Simulation summary

| compound | symmetry | system | functional | average distance between the defect C atom and 3 neighboring Al atoms [angstrom] |
|---|---|---|---|---|
| wurtzite AlN | P63mc | C on N's site next to Hf on Al's site, charge 0, C3v symmetry | PBEsol at r2SCAN's lattice | 1.915 |